Computed values

V_O near the SiO₂/4H-SiC interface, polar (0001) and (000-1) faces, 3.5 Å into the amorphous SiO2 from interface 1, the Si face, (0001), of 4H-SiC against SiO2, total charge 0, reaction: Si-Si + H2 → Si-H + H-Si by HISS + transition-state theory with a kT/h prefactor (remark: one path at one site in one model; not checked against measurements) -> log10 of the forward rate constant (s⁻¹) from the ZPE-corrected barrier at 125 °C -12.7, log10 of the forward rate constant (s⁻¹) from the ZPE-corrected barrier at 400 °C -2.0, log10 of the backward rate constant in s⁻¹, including ZPE correction, at 125 °C -28.4, log10 of the backward rate constant in s⁻¹, including ZPE correction, at 400 °C -11.3
regular Si-Si bond near the interface of SiO2 on relaxed Si0.25Ge0.75(001), 0.7 Å into the Si0.25Ge0.75 from interface 2, total charge 0, reaction: Si-Si + H2 → Si-H + H-Si by HSE06 + transition-state theory with a kT/h prefactor (remark: one path at one site in one model; a route with other bond changes is lower; not checked against measurements) -> log10 of the forward rate constant (s⁻¹) from the ZPE-corrected barrier at 125 °C -7.5, log10 of the forward rate constant (s⁻¹) from the ZPE-corrected barrier at 400 °C 1.1, log10 of the backward rate constant in s⁻¹, including ZPE correction, at 125 °C -11.8, log10 of the backward rate constant in s⁻¹, including ZPE correction, at 400 °C -1.5